Calculated properties

Crystal & System & Functional & Remark & Total electron-impact ionization cross section at 50 eV [Å²] & Total electron-impact ionization cross section at 70 eV [Å²] & Total electron-impact ionization cross section at 100 eV [Å²] & Total electron-impact ionization cross section at 200 eV [Å²] & Total electron-impact ionization cross section at 500 eV [Å²] & Total electron-impact ionization cross section at 1000 eV [Å²] \\
\hline
gaseous InMe(OSiH3) & name: methyl(siloxo)indium & binary-encounter-Bethe (BEB) theory on G0W0 levels//ωB97X-D3(BJ) & not checked against measurements & 13.1 & 13.8 & 13.5 & 10.8 & 6.48 & 3.97 \\
gaseous La(OMe) & name: methoxolanthanum & binary-encounter-Bethe (BEB) theory on G0W0 levels//ωB97X-D3(BJ) & not checked against measurements & 13.2 & 12.9 & 11.9 & 8.96 & 5.10 & 3.05 \\